According to DFT-PBEsol, a neutral Ge monovacancy in monoclinic GeSi₂O₆ (C2) (36-atom cell) has an average nearest-neighbor outward relaxation at the defect site of -0.168 Å and a displacement d_max of the most displaced host atom of 0.314 Å.
According to PBE+D3(BJ), a neutral Sn-on-Pt antisite in trigonal SnPtSSe₃ (P3m1) (24-atom cell) has an average nearest-neighbor outward relaxation at the defect site of 0.166 Å and a displacement d_max of the most displaced host atom of 0.172 Å.